Computed values

the second transition state in the aqueous cleavage of the In-O bond of In(OH)2(H2O)-OSi(OH)3 (a cluster model of a silicate of In) by H3PO4, 3 further explicit waters, etchant at 1 mol/L, a path on which the metal first binds the new group; at this point: 2 H transfers
functional: B3LYP-D4/C-PCM
interatomic distance r(In-O) for the bond to the departing group: 2.209 Å
abs(ν_imag): 662 cm-1